Calculated properties

When intermetallic URuGa5 (P4/mmm) is calculated with LDA (remark: not the ground state), the net magnetization is 0.12 μ_B/atom.

When the nickel tungsten oxide NiWO4 (P2/c) (under biaxial strain of -2% in the (010) plane) is calculated with LAK, the net magnetization is 0.33 μ_B/atom.